First-principles data

reactant complex of the gas-phase ligand exchange TiCpCl3 + AlH3 → TiHCl3 + AlH2Cp, singlet by ωB97X-D3(BJ) -> r_Al–C (bond formed during the reaction) 3.45 Å, Mayer bond order for the aluminum–carbon bond established in the course of the reaction 0.02
first-order saddle point on the gas-phase protolysis pathway from Al(C2H5)2(NH2) + NH3 to Al(C2H5)(NH2)2 + C2H6, singlet path by ωB97X-D3(BJ) -> breaking Al–C bond length 2.17 Å, Al–C Mayer BO (bond being broken) 0.58, breaking H–N bond length 1.31 Å, H–N Mayer BO (bond being broken) 0.43, incipient Al–N bond distance 1.93 Å, Al–N Mayer bond order (forming bond) 0.68
reactant complex of the gas-phase ligand exchange MgCp2 + AlCl3 → MgCpCl + AlCpCl2, singlet by ωB97X-D3(BJ) -> r_Al–C (bond formed during the reaction) 2.19 Å, Mayer bond order for the aluminum–carbon bond established in the course of the reaction 0.57
transition state of the gas-phase ligand exchange Ti(CH3)2Cp2 + AlCl3 → Ti(CH3)2CpCl + AlCpCl2, singlet path, step 2 of 2 by ωB97X-D3(BJ) -> r_Al–C (bond formed during the reaction) 2.11 Å, Mayer bond order for the aluminum–carbon bond established in the course of the reaction 1.80
gas-phase conversion of Al(CH3)3 to Al(CH3)2Br via protonolysis by HBr with release of CH4 by ωB97X-D3(BJ) -> r(Al–C) of the reacting bond in the first reactant 1.96 Å, Mayer bond order (MBO) of the reactive Al–C bond in the first reactant 1.05, Hirshfeld stockholder charge of the first reactant's aluminum atom 0.59 e, length of the reacting H–Br bond in the second reactant 1.42 Å, Mayer bond index for the H-Br bond that reacts in the second reactant 0.99
reactant complex of the gas-phase ligand exchange Ti(CH3)2Cp2 + AlCl3 → Ti(CH3)Cp2Cl + Al(CH3)Cl2, singlet by ωB97X-D3(BJ) -> r_Al–C (bond formed during the reaction) 2.11 Å, Mayer bond order for the aluminum–carbon bond established in the course of the reaction 0.62
the reactant complex of the gas-phase ligand exchange Mo(CH2CHCH2)4 + Al(CH3)3 → Mo(CH2CHCH2)3(CH3) + Al(CH2CHCH2)(CH3)2, singlet by ωB97X-D3(BJ) -> r_Al–C (bond formed during the reaction) 2.51 Å, Mayer bond order for the aluminum–carbon bond established in the course of the reaction 0.33
silylation channel of the gas-phase Al(CH3)3 + Si2Cl6 reaction leading to Al(SiCl3)(CH3)2 + SiCl3CH3 by ωB97X-D3(BJ) -> r(Al–C) of the reacting bond in the first reactant 1.96 Å, Mayer bond order (MBO) of the reactive Al–C bond in the first reactant 1.05, Hirshfeld stockholder charge of the first reactant's aluminum atom 0.59 e, d(Si–Si) of the reacting bond in the second reactant 2.31 Å, Si-Si Mayer bond order (reacting bond, second reactant) 0.90, Hirshfeld charge of the reacting Si atom in the second reactant 0.24 e
the reactant complex of the gas-phase ligand exchange Co(CH2CHCH2)(CO)3 + AlI3 → CoI(CO)3 + Al(CH2CHCH2)I2, singlet by ωB97X-D3(BJ) -> r_Al–C (bond formed during the reaction) 2.98 Å, Mayer bond order for the aluminum–carbon bond established in the course of the reaction 0.07
gas-phase conversion of AlH2(CH3) to AlH3 via protonolysis by H2 with release of CH4 by ωB97X-D3(BJ) -> r(Al–C) of the reacting bond in the first reactant 1.95 Å, Mayer bond order (MBO) of the reactive Al–C bond in the first reactant 1.07, Hirshfeld stockholder charge of the first reactant's aluminum atom 0.52 e, d(H–H) of the reacting bond in the second reactant 0.76 Å, H-H Mayer bond order (reacting bond, second reactant) 1.00
gas-phase ligand-exchange reaction Al(C2H5)3 + SiCl(CH3)3 → Al(C2H5)2Cl + Si(CH2CH3)(CH3)3 by ωB97X-D3(BJ) -> r(Al–C) of the reacting bond in the first reactant 1.96 Å, Mayer bond order (MBO) of the reactive Al–C bond in the first reactant 1.03, Hirshfeld stockholder charge of the first reactant's aluminum atom 0.57 e, length of the reacting Si–Cl bond in the second reactant 2.08 Å, Mayer bond index for the Si-Cl bond that reacts in the second reactant 1.09, Hirshfeld atomic charge q(Si) in the second reactant 0.39 e
reactant complex of the gas-phase ligand exchange Ir(EtCp)(cod) + AlCl3 → Ir(cod)Cl + Al(EtCp)Cl2, singlet; cod: 1,5-cyclooctadiene by ωB97X-D3(BJ) -> r_Al–C (bond formed during the reaction) 4.61 Å, Mayer bond order for the aluminum–carbon bond established in the course of the reaction 0.00